DFT results

| Compound | Space group | Case | Functional | Remark | Result |
|---|---|---|---|---|---|
| MgZnSe2 | P-4m2 | bismuth substituting for zinc, ordered alloy, chemical potentials referenced to the elemental phases | hybrid DFT (HSE06) | not checked against measurements | defect formation energy E^f for a mid-gap Fermi level 2.23 eV; thermodynamically stable charge state at EF = E_VBM + Eg/2 1 e; defect formation energy at the valence band maximum (q = +1) 0.76 eV; defect formation energy at the valence band maximum (q = 0) 3.00 eV; defect formation energy at the valence band maximum (q = -1) 5.64 eV |
| galena (lead monosulfide) | Fm-3m | indium substituting for lead, chemical potentials referenced to the elemental phases | hybrid DFT (HSE06) | not checked against measurements | defect formation energy E^f for a mid-gap Fermi level 0.07 eV; thermodynamically stable charge state at EF = E_VBM + Eg/2 1 e; defect formation energy at the valence band maximum (q = +1) -0.33 eV; defect formation energy at the valence band maximum (q = -1) 1.09 eV |
| HfZrO4 (hafnium zirconate) | Cmmm | beryllium substituting for hafnium, chemical potentials referenced to the elemental phases | rev-vdW-DF2 with HSE06 band edges | not checked against measurements | defect formation energy E^f for a mid-gap Fermi level 5.41 eV; thermodynamically stable charge state at EF = E_VBM + Eg/2 -2 e |
| Ge4SeS3 | P-1 | molybdenum at an interstitial site, ordered alloy, chemical potentials referenced to the elemental phases | hybrid DFT (HSE06) | a lower state may be missing; a hybrid suits this metal reservoir poorly; not checked against measurements | defect formation energy E^f for a mid-gap Fermi level 2.21 eV; thermodynamically stable charge state at EF = E_VBM + Eg/2 2 e; defect formation energy at the valence band maximum (q = +4) 0.14 eV; defect formation energy at the valence band maximum (q = +3) 0.26 eV; defect formation energy at the valence band maximum (q = +2) 0.57 eV; defect formation energy at the valence band maximum (q = 0) 2.31 eV |
| MgZn3Se4 | P-43m | tin substituting for zinc, ordered alloy, chemical potentials referenced to the elemental phases | rev-vdW-DF2 with HSE06 band edges | not checked against measurements | defect formation energy E^f for a mid-gap Fermi level 1.66 eV; thermodynamically stable charge state at EF = E_VBM + Eg/2 1 e |
| Ga7AlAs8 | F-43m | titanium substituting for aluminum, ordered alloy, chemical potentials referenced to the elemental phases | hybrid DFT (HSE06) | a hybrid suits this metal reservoir poorly; not checked against measurements | defect formation energy E^f for a mid-gap Fermi level 0.67 eV; thermodynamically stable charge state at EF = E_VBM + Eg/2 0.00 e; defect formation energy at the valence band maximum (q = +1) 0.33 eV; defect formation energy at the valence band maximum (q = 0) 0.67 eV; defect formation energy at the valence band maximum (q = -1) 1.92 eV |
| Al8SbAs7 | F-43m | gold substituting for aluminum, site 16e of an ordered alloy, neighbours 3×As and 1×Sb, ⟨d⟩ = 2.49 Å, all Δμ = 0 (elemental references) | rev-vdW-DF2 with HSE06 band edges | not checked against measurements | defect formation energy E^f for a mid-gap Fermi level 2.30 eV; thermodynamically stable charge state at EF = E_VBM + Eg/2 -1 e |
| Ge4Se3S | P-1 | tungsten substituting for germanium, ordered alloy, Wyckoff position 2i, coordination 1 S + 2 Se, d_avg = 2.53 Å, Δμ = 0 relative to the pure elements | r2SCAN+rVV10 with HSE06 band edges | not checked against measurements | defect formation energy E^f for a mid-gap Fermi level 1.99 eV; thermodynamically stable charge state at EF = E_VBM + Eg/2 0.00 e |
| Al2SbAs | P-4m2 | zinc substituting for aluminum, ordered alloy, chemical potentials referenced to the elemental phases | rev-vdW-DF2 with HSE06 band edges | not checked against measurements | defect formation energy E^f for a mid-gap Fermi level 0.67 eV; thermodynamically stable charge state at EF = E_VBM + Eg/2 -1 e |
| MgAl2O4 spinel | Fd-3m | Ti on Al's site, with the pure elements as reservoirs | r2SCAN with HSE06 band edges | not checked against measurements | defect formation energy E^f for a mid-gap Fermi level 0.29 eV; thermodynamically stable charge state at EF = E_VBM + Eg/2 1 e |
| luzonite-type Ga3AlAs4 | - | rhodium substituting for gallium, ordered alloy, chemical potentials referenced to the elemental phases | hybrid DFT (HSE06) | a hybrid suits this metal reservoir poorly; not checked against measurements | defect formation energy E^f for a mid-gap Fermi level 1.67 eV; thermodynamically stable charge state at EF = E_VBM + Eg/2 -1 e; defect formation energy at the valence band maximum (q = +2) 1.30 eV; defect formation energy at the valence band maximum (q = +1) 1.34 eV; defect formation energy at the valence band maximum (q = 0) 1.74 eV; defect formation energy at the valence band maximum (q = -1) 2.51 eV |
| rhombohedral barium metatitanate | - | lithium substituting for barium, chemical potentials referenced to the elemental phases | hybrid DFT (HSE06) | not checked against measurements | defect formation energy E^f for a mid-gap Fermi level 3.67 eV; thermodynamically stable charge state at EF = E_VBM + Eg/2 -1 e; defect formation energy at the valence band maximum (q = +3) 2.20 eV; defect formation energy at the valence band maximum (q = +1) 3.92 eV; defect formation energy at the valence band maximum (q = -1) 5.75 eV |